| crystal | symmetry | system | functional | remark | result |
|---|---|---|---|---|---|
| wurtzite AlN | P63mc, no. 186 | H interstitial next to Ge incorporated on the Al sublattice (H_i–Ge_Al), charge 0, atom: Al with 1 H at 1.80 Å and 4 N at 1.90 to 1.95 Å, 1.8 Å from the defect | HSE06 ΔSCF on r2SCAN geometries | such values missed their lab check, which had only other elements | Al 2p binding energy shift with respect to the pristine bulk -0.02 eV |
| corundum (Al2O3) | - | Cl incorporated on the O sublattice next to C incorporated on the O sublattice (Cl_O–C_O), charge +1, atom: Al with 3 O at 1.74 to 1.80 Å, 1 C at 2.03 Å and 1 Cl at 2.16 Å, 2.0 Å from the defect | r2SCAN ΔSCF | such values missed their lab check, which had only other elements | Al 2p binding energy shift with respect to the pristine bulk 0.00 eV; initial-state component of the aluminum 2p XPS chemical shift, referenced to the defect-free host 0.22 eV; final-state contribution to the Al 2p core-level shift relative to the perfect crystal -0.22 eV |